Within HISS, oxygen interstitial near the interface between orthorhombic Hf0.5Zr0.5O2(100) and amorphous Al2O3 (0.6 Å into the orthorhombic Hf0.5Zr0.5O2 from interface 1, bonded to 1 Hf + 1 O + 1 Zr at charge 0, bonded to 2 Al + 1 Hf + 1 Zr at charge -2) (remark: one site in one model; a metastable level in HSE06; the defect moves or rebonds away from this site; its depth differs with its charge; the same calculation in HSE06 missed its lab check) is found to have an ε(-1/-2) above the valence band of orthorhombic-phase Hf0.5Zr0.5O2 of 2.65 eV.
Within HSE06, the oxygen vacancy with an added hydrogen atom near the interface of orthorhombic Hf0.5Zr0.5O2(100) deposited on amorphous SiO2 (1.8 Å into the orthorhombic Hf0.5Zr0.5O2 from interface 2) (remark: one site in one model; a metastable level; this method missed its lab check) is found to have an ε(+1/0) above the valence band of orthorhombic-phase Hf0.5Zr0.5O2 of 4.86 eV and an ε(0/-1) above the valence band of orthorhombic-phase Hf0.5Zr0.5O2 of 4.82 eV.